Computed values

We ran r2SCAN on orthorhombic MgGa2SnN4 (space group Pmm2, #25) (uniaxially strained by -1.2% along [010]) and found that its volume is 13 Å³ per atom.